Calculated properties

InP (001) contacted by PtSi was studied in r²SCAN with HSE06 band edges (remark: this method failed a lab check: a barrier's change between two contacts on one III–V crystal; this method failed a lab check: a barrier's change between two nitrides or other such compounds on Si or Ge), where its Schottky barrier height for electrons equals 0.44 eV and its Schottky barrier height for holes equals 0.90 eV.
Within r²SCAN with HSE06 band edges, Ge (110) contacted by V3Ir (remark: this method failed its lab check) is found to have a Schottky barrier height for electrons of 0.60 eV and a Schottky barrier height for holes of 0.05 eV.
1L-phosphorene contacted by Pt (110) was studied in r²SCAN+rVV10 with HSE06 band edges (remark: the sheet didn't stay whole; this method failed a lab check: a barrier's change between two contacts, against spectra), where its Schottky barrier height for electrons equals 0.618 eV and its Schottky barrier height for holes equals 0.899 eV.
Within r²SCAN with HSE06 band edges, Si (111) contacted by CoSi2, with interfacial Ti (remark: this method failed its lab check) is found to have a Schottky barrier height for electrons of 0.42 eV and a Schottky barrier height for holes of 0.70 eV.
the TaN (10-10) (P-6m2)/InSe (0001) (P-6m2) interface was studied in r²SCAN+rVV10 with HSE06 band edges (remark: this method failed a lab check: a barrier's change between two metals on one substrate), where its Schottky barrier height for electrons equals 0.88 eV and its Schottky barrier height for holes equals 0.22 eV.
Within r²SCAN+rVV10 with HSE06 band edges, the tetragonal TiAl3 (112)/hexagonal ZnO (11-20) interface (remark: this method failed a lab check: a barrier's change between two metals on one substrate) is found to have a Schottky barrier height for electrons of -0.10 eV and a Schottky barrier height for holes of 2.62 eV.
CuAl2 on CdS(0001) was studied in r²SCAN with HSE06 band edges (remark: this method failed its lab check), where its Schottky barrier height for electrons equals -0.20 eV and its Schottky barrier height for holes equals 2.36 eV.
Within r²SCAN+rVV10 with HSE06 band edges, P63/mmc Zr2InN(0001) on Cmc21 Ag2GeS3(010) (remark: this method failed a lab check: a barrier's change between two metals on one substrate) is found to have a Schottky barrier height for electrons of 0.14 eV and a Schottky barrier height for holes of 1.48 eV.
Within r²SCAN+rVV10 with HSE06 band edges, the monoclinic MoTe2 (001)/monoclinic In2Si2O7 (010) interface (remark: this method failed a lab check: a barrier's change between two metals on one substrate) is found to have a Schottky barrier height for electrons of 2.49 eV and a Schottky barrier height for holes of 2.29 eV.
Within r²SCAN with HSE06 band edges, Ti5Si3 on Si(110), with segregated Hf (remark: this method failed its lab check) is found to have a Schottky barrier height for electrons of 0.33 eV and a Schottky barrier height for holes of 0.79 eV.
4H-SiC (0001) contacted by ScGa3 was studied in r²SCAN with HSE06 band edges (remark: this method failed its lab check), where its Schottky barrier height for electrons equals 1.82 eV and its Schottky barrier height for holes equals 1.32 eV.
Mo(110) on MgF2(101) (rutile structure) was studied in r²SCAN+rVV10 with HSE06 band edges, where its Schottky barrier height for electrons equals 3.06 eV.
Within r²SCAN with hybrid band edges, an a-Hf0.9P0.1O2.05/3C-SiC gate stack (remark: a learned potential made the glass; this method failed its lab check) is found to have a conduction band step from 3C-SiC to Hf0.9P0.1O2.05 of 2.408 eV and a valence band step from Hf0.9P0.1O2.05 to 3C-SiC of 1.769 eV.
an a-Zn0.6Ho0.4O1.2/GaN gate stack was studied in r²SCAN with hybrid band edges (remark: a learned potential made the glass; this method failed a lab check: barrier for electrons; 4f levels left out), where its conduction band step from GaN to Zn0.6Ho0.4O1.2 equals 0.154 eV.
Within r²SCAN with HSE06 band edges, InGaP2 (001) contacted by RhSb (remark: this method failed its lab check) is found to have a Schottky barrier height for electrons of 0.93 eV and a Schottky barrier height for holes of 0.80 eV.
Within r²SCAN+rVV10 with HSE06 band edges, P63/mmc Pm(0001) on P41212 SiO2(101) (remark: this method failed a lab check: a barrier's change between two metals on one substrate; 4f levels left out) is found to have a Schottky barrier height for electrons of 1.76 eV and a Schottky barrier height for holes of 5.79 eV.
Within r²SCAN+rVV10 with HSE06 band edges, W (110)/ZrO2 (001) (tetragonal zirconia type) is found to have a Schottky barrier height for electrons of 1.59 eV.
4H-SiC (0001) contacted by Pt2Te3 was studied in r²SCAN with HSE06 band edges (remark: this method failed its lab check), where its Schottky barrier height for electrons equals 0.92 eV and its Schottky barrier height for holes equals 2.21 eV.
Within r²SCAN with HSE06 band edges, GaN (0001) contacted by ZrCr2 (remark: this method failed its lab check) is found to have a Schottky barrier height for electrons of 0.48 eV and a Schottky barrier height for holes of 2.67 eV.
Si (001) contacted by Sc5Si3, with interfacial La was studied in r²SCAN with HSE06 band edges (remark: this method failed its lab check), where its Schottky barrier height for electrons equals 0.17 eV and its Schottky barrier height for holes equals 0.94 eV.
Within r²SCAN+rVV10 with HSE06 band edges, the cubic ScPd3 (100)/cubic InP (110) interface (remark: this method failed a lab check: a barrier's change between two metals on one substrate) is found to have a Schottky barrier height for electrons of 0.29 eV and a Schottky barrier height for holes of 1.09 eV.
Within r²SCAN with HSE06 band edges, AlP (110) contacted by La (remark: this method failed a lab check: a barrier's change between two contacts on one III–V crystal; this method failed a lab check: a barrier's change between two nitrides or other such compounds on Si or Ge) is found to have a Schottky barrier height for electrons of 0.56 eV and a Schottky barrier height for holes of 1.69 eV.
Within HSE06, Zn_Ga at the ErAs(001)/GaAs(001) interface with As termination (2D concentration of 1.56×10¹⁴ atoms per cm²) (remark: the Fermi level reaches a band edge; an idealized interface; the same calculation in r2SCAN failed its lab check on Si and Ge) is found to have a Schottky barrier height for electrons of 1.34 eV and a SBH for holes of 0.01 eV.
Zr3Cu4Si2 on Si(110) was studied in r²SCAN with HSE06 band edges (remark: this method failed its lab check), where its Schottky barrier height for electrons equals 0.21 eV and its Schottky barrier height for holes equals 0.91 eV.